MgSc2Br6 (space group C2/m), sheet, 2 layers; rVV10; computed band gap 0.0 eV
intermetallic LaRuIn4, (001) film, thickness ≈ 15 Å, indices referred to the ordered cell, Sn substituted for the outermost In; optB88-vdW; computed band gap 0.0 eV
(1 0 1)-oriented tetragonal intermetallic Nb2Co surface (space group I4/mcm), 5.7 Å thin film; hybrid DFT (HSE06); density of states within about 0.2 eV of the Fermi level 0.855 states/eV per atom
rhombohedral lanthanum zirconium oxide La4Zr3O12 (space group R-3), neutral O vacancy (3-fold site), simulation box of 38 atoms; DFT (r2SCAN); computed widest gap near the Fermi level 2.646 eV; computed gap between filled and empty levels 0.821 eV
akimotoite (MgSiO3) (space group R-3), Sn atom occupying a Si lattice site, 1-in-14 replacement; DFT (r2SCAN); substitution energy 4.3 eV
hexagonal intermetallic Y3Pd3Ag2 (space group P6_3/mcm), neutral Ag vacancy, 32-atom supercell, referenced to the pure elements; hybrid DFT (HSE06) (remark: doubtful: it includes the strain energy of another functional's geometry); defect formation energy 1.1 eV
trigonal ZrTaSe2Te2 (space group P-3m1), Nb atom occupying a Ta lattice site, x_Nb = 25%; rVV10; density of states within about 0.4 eV of the Fermi level 0.429 states/eV per atom
Co4PtNi3 (space group R3m); DFT (r2SCAN); density of states within about 0.2 eV of the Fermi level 0.954 states/eV per atom; spin polarisation near the Fermi level -71.03 %; largest spin moment on one atom 2.002 μB
(1 0 0)-oriented tetragonal silver copper indium telluride AgCuIn2Te4 surface (space group I-42m), 15.8 Å thin film; hybrid DFT (HSE06); computed smallest direct gap 0.826 eV
tetragonal palladium zinc silicide Pd6ZnSi (space group I4/mmm); HSE03; density of states within about 0.2 eV of the Fermi level 0.359 states/eV per atom
Hf3Ti2S4Se6, sheet; hybrid DFT (HSE06); ionization energy 6.1 eV
rhombohedral cobalt osmium fluoride CoOsF6 (space group R-3); DFT (r2SCAN); volume 13 Å³/atom
ZrWMo2S8 (space group P-6m2), Re substituting for Mo, 1 in 6; hybrid DFT (HSE06) (remark: doubtful: it includes the strain energy of another functional's geometry); substitution energy 1.7 eV
rhombohedral scandium indium sulfide Sc2InS (space group R-3m), Cl atom occupying a S lattice site, 1-in-7 replacement; HSEsol; density of states within about 0.4 eV of the Fermi level 0.373 states/eV per atom
orthorhombic hafnium palladium bismuth antimonide Hf3Pd4Bi2Sb2 (space group Fmm2), Ta atom occupying a Hf lattice site (site 2 of 2), 1-in-9 replacement; DFT (r2SCAN); computed widest gap near the Fermi level 0.327 eV; computed gap between filled and empty levels 0.000 eV
tetragonal titanium palladium antimonide Ti5PdSb2 (space group I4/mcm); SevenNet-l3i5 (machine-learned potential); energy of formation -0.5 eV/atom
(1 1 0)-oriented tetragonal yttrium nickel selenide Y5NiSe4 surface (space group I4/m), 12.6 Å thin film; DFT (r2SCAN); work function 3.1 eV
tetragonal lanthanum yttrium rhodium antimonide La2YRh4Sb3 (space group P-4m2); HSE03; density of states within about 0.4 eV of the Fermi level 0.604 states/eV per atom
Fe2AlGe (space group Pm-3m), Pb substituting for Ge (site 1 of 2), 1 in 8; AM05; density of states within about 0.4 eV of the Fermi level 0.909 states/eV per atom; spin polarisation near the Fermi level -23.18 %; net spin moment of the cell 3.279 μB; largest spin moment on one atom 0.351 μB
Mn2PtNi9 (space group Cmmm), neutral Ni vacancy (site 3 of 4), 24-atom cell; rev-vdW-DF2; density of states within about 0.4 eV of the Fermi level 1.331 states/eV per atom; spin polarisation near the Fermi level -19.55 %; net spin moment of the cell 23.89 μB; largest spin moment on one atom 3.364 μB
rhombohedral Cd2Zn2S3Se (space group R3m); Stillinger-Weber (force field) (remark: without LO-TO splitting); top optical phonon 431 cm-1
orthorhombic manganese vanadium cobalt germanide Mn2VCo6Ge3 (space group Immm); r2SCAN+rVV10 (remark: doubtful: it includes the strain energy of another functional's geometry); energy of mixing from MnCo2Ge and VCo2Ge in the Fm-3m structure -18.13 meV/atom
(11-20)-oriented rhombohedral intermetallic FeCo4Ni2 surface (space group R3m), 4.9 Å thin film; DFT-PBEsol; net moment 1.6 μB/atom
ZrInTe (space group I4/mmm); DFT (r2SCAN); density of states within about 0.2 eV of the Fermi level 0.431 states/eV per atom
La2Pt2Mg (space group P4/mbm); DFT-PBEsol; volume 24 Å³/atom
tetragonal intermetallic Pd5Zn2Al (space group I4/mmm); PET-OMat-S (machine-learned potential); bulk modulus 150 GPa
tetragonal intermetallic MnFeCo2Ni4 (space group P4mm); DFT (r2SCAN); density of states within about 0.4 eV of the Fermi level 0.715 states/eV per atom; spin polarisation near the Fermi level -54.57 %; largest spin moment on one atom 3.564 μB
monoclinic Sb6Se4Te5 (space group C2/m), sheet, 1-layer slab; r2SCAN+D3(BJ); computed band gap 0.5 eV
rhombohedral CaInB2O6 (space group R-3), Zn atom occupying an In lattice site, 1-in-4 replacement; hybrid DFT (HSE06); density of states within about 0.4 eV of the Fermi level 0.316 states/eV per atom
tetragonal LaPdGeN (space group P4/nmm); PET-MAD-S 1.6 (machine-learned potential); bulk modulus 116 GPa
CaMnAsH (space group P4/nmm), (100) surface, 5.7 Å film; mBEEF; work function 3.2 eV
trigonal HfSSe (space group P3m1), neutral Hf vacancy (site 5 of 5), 45-atom supercell, referenced to the pure elements; optB88-vdW (remark: doubtful: it includes the strain energy of another functional's geometry); defect formation energy 7.5 eV